First-principles data

Compound, Space group, System, Theory, Remark, E_f [eV]
Ti2W2C3, R3m, "neutral C vacancy (next to 6 Ti), 28-atom cell, from the pure elements", DFT (PBEsol), -, 1.63
CrNi9Cu2, P4/mmm, "neutral Cu-on-Ni antisite (site 1 of 4), 48-atom supercell, referenced to the pure elements", MACE-MPA-0 (machine-learned potential), -, 0.39
Mg4AlNbO8, F-43m, "neutral Nb vacancy, 56-atom supercell, referenced to the pure elements", r2SCAN+rVV10, -, 18.28
Pb5SnSSe5, P1, "neutral Se vacancy (site 2 of 5), 36-atom cell, from the pure elements", PET-OMat-S (machine-learned potential), -, 2.28
UPd2Al3, P6/mmm, "neutral U vacancy, 36-atom supercell, referenced to the pure elements", SevenNet-0 (machine-learned potential), not the ground state, 1.46
SnGe3SeTe3, Cm, "neutral Te-on-Se antisite, 48-atom supercell, referenced to the pure elements", PET-MAD-S 1.6 (machine-learned potential), -, 0.19
B1 GaP, -, "neutral interstitial Li atom, Ga-rich case, periodic cell with 32 atoms", DFT (PBEsol), -, -0.29
Ta3WCo8, P3m1, "neutral Ta vacancy (next to 12 Co and 4 Ta), 36-atom supercell, referenced to the pure elements", MACE-MPA-0 (machine-learned potential), -, 3.14
TaCuGe2, P4/nmm, "neutral Ge vacancy (next to 4 Cu and 4 Ta), 32-atom supercell, referenced to the pure elements", DFT (LDA), doubtful: it includes the strain energy of another functional's geometry, 2.19
Ag2TeS, Pc, "neutral interstitial F atom, 32-atom supercell, referenced to the pure elements", hybrid DFT (HSE06), doubtful: it includes the strain energy of another functional's geometry, -0.48
WMo2VS8, P-6m2, "neutral interstitial O atom, 36-atom supercell, referenced to the pure elements", rVV10, -, 0.74
Zr4SnSe5Te5, P3m1, "neutral Sn-on-Te antisite (site 4 of 5), 45-atom supercell, referenced to the pure elements", DFT (LDA), doubtful: it includes the strain energy of another functional's geometry, 2.35